First-principles data

Crystal	Functional	Conduction band offset ΔE_c (positive if lower in SiH) [eV]
PtSSe on SiH	r²SCAN+rVV10 with HSE06 band edges	-1.238